{"compound": "Co3NiGeSi3", "space_group": "Pm", "method": "DFT (LDA)", "remark": "doubtful: the cell and its end members may not have kept one structure", "ΔH_mix relative to Ni4GeSi3 (Pm) and Co4GeSi3 (Pm) [meV/atom]": -12.37}